Simulation summary

formula	space group	theory	crystal density [g/cm3]	signed distance to the hull of all other phases (positive above) [meV per atom]	cohesive energy of the solid [eV per atom]
TiSiO4	P3121	r2SCAN	2.51	81	6.55